Computed values

1. tetragonal Mg₂Bi [P4/nmm, #129]: r²SCAN+rVV10 absorptive part of the interband relative permittivity at 0.5 eV 22, absorptive part of the interband relative permittivity at 0.75 eV 15, absorptive part of the interband relative permittivity at 1 eV 16, absorptive part of the interband relative permittivity at 1.25 eV 18, absorptive part of the interband relative permittivity at 1.5 eV 14, absorptive part of the interband relative permittivity at 2 eV 19